DFT results

Crystal  Symmetry  System  Method  Remark  Density of states within about 0.4 eV of the Fermi level [states/eV per atom]
NbTe5  Cmcm  Ta substituting for Nb, 1 in 6  TM  doubtful: the cells may differ in a second way, such as a distortion that only some of them made, so their differences needn't come from the stated change  0.423